First-principles data

La$_{3}$CuAl$_{3}$Si$_{2}$ in P31m, #157, $\mathrm{In_{Si}}$, 1 in 6 by r2SCAN+SOC -> density of states within about 0.4 eV of the Fermi energy 0.424 states/eV per atom